Calculated properties

crystal & symmetry & system & theory & result \\
\hline
PbSi7 & I-42m, #121 & - & GFN1-xTB (tight binding) & second-order elastic constant C44 46.32 GPa; Poisson's ratio (Voigt–Reuss–Hill average) 0.288; speed of sound (longitudinal, polycrystalline) 5.928 km/s; polycrystalline transverse sound velocity 3.233 km/s; Debye temperature ΘD from the average sound velocity 372.5 K \\
CdAs2SnS6 & - & free-standing 2D crystal, constrained to the CdP2SnS6 lattice & DFT (PBEsol) & calculated smallest direct gap 1.358 eV \\
Na2LaYO4 & C2/m, #12 & - & LDA (VWN) & hole conductivity effective mass (directional harmonic mean) 1.472 mₑ \\
Cs2SrZnBr6 & I4/m, #87 & - & PET-OMat-S+D3(BJ) (machine-learned potential) & second-order elastic constant C44 6.43 GPa \\